{"formula": "Nb3Sb2Te5", "sg": "Pm-3m", "case": "(221) surface", "xc": "r2SCAN meta-GGA", "surface energy [J m⁻²]": 0.88}
{"formula": "L12 YIn3", "xc": "r2SCAN meta-GGA", "magnetic moment [Bohr magnetons per atom]": 0.00}
{"formula": "Sc3RhO6", "sg": "R-3", "xc": "r2SCAN+rVV10", "splitting between the lowest and next conduction bands at the conduction band minimum [eV]": 0.32, "minimum splitting between the top two valence bands near the VBM [eV]": 0.04, "minimum eigenvalue of the hole effective-mass tensor [mₑ]": 3.25, "m_h* along the heaviest direction [mₑ]": 4.51, "energy separation between the VBM and the opposite-spin valence band edge [eV]": 0.00, "energy separation between the highest and second-highest valence bands at the VBM k-point [eV]": 0.09}
{"formula": "Bi12NiTa3O28", "sg": "P1", "xc": "HSEsol", "remark": "the magnetic order is undecided", "magnetic moment [Bohr magnetons per atom]": 0.02}
{"formula": "MAX-phase Ti2GeC (10-10)", "xc": "RPBE", "remark": "on (10−10), O next to Ti, H to C", "RPBE dissociative adsorption energy of H2O (adjacent fragments) [eV]": -0.79}
{"formula": "CaNd2Te4", "sg": "I-42d", "xc": "HSE06 hybrid DFT", "remark": "4f levels left out", "calculated band-gap energy [eV]": 1.70}
{"formula": "Pb7Bi", "sg": "Fm-3m", "xc": "r2SCAN+rVV10", "D_calc [g/cm³]": 11.24, "energy relative to competing phases [meV per atom]": 10, "cohesive energy of the solid [eV/atom]": 3.02, "density of states at the Fermi energy [per eV per atom]": 0.41}
{"formula": "BaCeI6", "sg": "P-31c", "xc": "r2SCAN+rVV10", "magnetic moment [Bohr magnetons per atom]": 0.00}
{"formula": "La2Ti2O7 pyrochlore", "xc": "HSE06 hybrid DFT", "calculated lowest direct bandgap [eV]": 4.47, "D_calc [g/cm³]": 5.75, "energy relative to competing phases [meV per atom]": 60, "expt.": "La2Ti2O7 (monoclinic layered perovskite, P21): density 5.78 g/cm³ (theoretical density from unit cell); La2Ti2O7 (monoclinic perovskite, P21): band gap 3.8 eV"}
{"formula": "TlPaO3", "sg": "Pm-3m", "xc": "a search for surface states (r2SCAN)", "calculated in-gap extent of unoccupied surface states below the bulk CBM [eV]": 0.00, "calculated energy by which filled surface states extend into the bandgap [eV]": 0.00, "calculated total extent of surface states into the band gap [eV]": 0.00}
{"formula": "BeO", "sg": "Fm-3m", "xc": "the study of doping limits (r2SCAN, against HSE06's band edges)", "n-type doping limit below the conduction band minimum [eV]": 5.83}
{"formula": "MgB2C2 (001)", "sg": "Cmce", "xc": "r2SCAN meta-GGA", "vacuum work function [eV]": 3.74}
{"formula": "Hf2Al3C4", "sg": "P63/mmc", "case": "(0001) surface", "xc": "the study of adsorption in HSE06 (starting from r2SCAN's structures)", "HSE06 adsorption energy of O [eV]": -1.344}
{"formula": "ScTa3C4", "sg": "Cmmm", "xc": "r2SCAN meta-GGA", "bulk modulus [GPa]": 296}
{"formula": "In6WO12", "sg": "R-3", "xc": "r2SCAN+rVV10", "equilibrium crystal shape (ECS) elongation": 1, "flatness of the Wulff construction": 1.22, "dominant facet family's share of the equilibrium crystal shape (ECS) area [%]": 45, "mean surface energy of the equilibrium morphology [J m⁻²]": 1.197, "energy of formation for a particle 5 nanometres in size [eV/atom]": -1.879, "sphericity of the Wulff shape": 0.90}
{"formula": "Sr16CoSc7W8O48", "sg": "P1", "xc": "r2SCAN+U", "calculated band-gap energy [eV]": 1.10}